HSE06 run on CdSn3Se2Te2 (R3m, No. 160), on the lattice of CdPb3Se2Te2 finished: theoretical E_gap = 0.63 eV
PBEsol run on VMoO2 (R-3m, No. 166) finished: theoretical E_gap = 0.00 eV
HSE06 run on ordered Hf0.5Zr0.5SSe (Pm, No. 6) finished: theoretical E_gap = 1.34 eV
r²SCANh run on Zr2N2Te (Immm, No. 71), +2% biaxial strain in the (001) plane finished: theoretical E_gap = 1.04 eV
r²SCAN-L run on Bi2InO4F (C2/m, No. 12) finished: theoretical E_gap = 2.49 eV
vdW-DF2 run on Al2SSeTe (Cm, No. 8) finished: theoretical E_gap = 1.01 eV
LDA run on La2Cu2O5 (Pbam, No. 55), +2.4% biaxial strain in the (001) plane finished: theoretical E_gap = 0.00 eV
PBEsol run on MoSn3S6Se2 (C2/m, No. 12), at 3 GPa finished: theoretical E_gap = 0.00 eV
HSE06 run on scheelite SrWO4 (I41/a, No. 88) finished: theoretical E_gap = 6.09 eV
PBEsol+U+D4 run on Ag2PuCl6 (C2/m, No. 12) finished: theoretical E_gap = 0.63 eV
r²SCAN+rVV10 run on Re2MoTe6 (P-6m2) finished: theoretical E_gap = 0.00 eV
HSE06 run on AlB5N3Sb3 (Amm2, No. 38) finished: theoretical E_gap = 0.00 eV
LDA run on ordered In0.5Ga0.25Al0.25N (Amm2, No. 38) finished: theoretical E_gap = 0.73 eV
r²SCAN+D3(BJ) run on He (P63/mmc, No. 194), at 1.5 GPa finished: theoretical E_gap = 19.58 eV
PBEsol+DMFT run on V3Se4 (P-1), +2.25% uniaxial strain along [100], other dimensions held finished: theoretical E_gap = 0.00 eV
WC run on LiMnAsO (Pmma, No. 51) finished: theoretical E_gap = 0.00 eV
r2SCAN run on PtCu3 (Pmm2), -3% uniaxial strain along [010], other dimensions held finished: theoretical E_gap = 0.00 eV [observed: unstrained PtCu3 (disordered fcc (A1), Fm-3m): band gap = 0 eV (metallic, no gap)]
HSE06 run on V2W3O12 (Pbcn, No. 60) finished: theoretical E_gap = 2.46 eV
HSE06 run on TlInSn2Bi2 (Cm, No. 8) finished: theoretical E_gap = 0.00 eV
HISS run on NbVIr10 (C2/m, No. 12) finished: theoretical E_gap = 0.00 eV
HSE06 run on Mg5NiIn (P4/mmm), +1.5% biaxial strain in the (001) plane finished: theoretical E_gap = 0.00 eV
HSE06 run on Co2Ag2Ru3 (Cm, No. 8) (remark: doubtful: it relaxed to a cell whose proportions differ from the given one's by over 8%) finished: theoretical E_gap = 0.00 eV
PBEsol+DMFT run on YFeB (P4/nmm, No. 129), at 8 GPa finished: theoretical E_gap = 0.00 eV
optB88-vdW run on Ti3Pd3Ge2Si (Imm2, No. 44) finished: theoretical E_gap = 0.71 eV
HSE06 run on LaMnNP (P4/nmm, No. 129), no spin finished: theoretical E_gap = 0.00 eV
HSE06 run on Ti5Al2C3 MAX phase, +1% biaxial strain in the (11-20) plane finished: theoretical E_gap = 0.00 eV
HSE06 run on B1 YN, -0.75% uniaxial strain along [001] finished: theoretical E_gap = 1.03 eV [observed: unstrained YN (Fm-3m): band gap = 1.5 eV]
HLE16 run on BaCaZnS3 (Cmcm, No. 63) finished: theoretical E_gap = 3.35 eV
HSE06 run on Ca2LaInS4 (P2/m), -1.2% biaxial strain in the (001) plane finished: theoretical E_gap = 0.36 eV
HSE06+D3(BJ) run on Sb3Se4 (R-3m), -2.4% uniaxial strain along [11-20] finished: theoretical E_gap = 0.00 eV
HSE06 run on Pt2Al3 (P-3m1, No. 164), +2.4% uniaxial strain along [0001], other dimensions held finished: theoretical E_gap = 0.00 eV
HISS run on ordered Zn4Al0.5Ga0.5 (C2/m, No. 12) finished: theoretical E_gap = 0.00 eV